1. L12 Pd₃Fe in Pm3̄m: r2SCAN+rVV10 volume per atom 14.3 Å³/atom